Computed values

When Ac3SbAsN (space group Pnma) is calculated with r2SCAN+rVV10, the E_form is -1.5 eV/atom.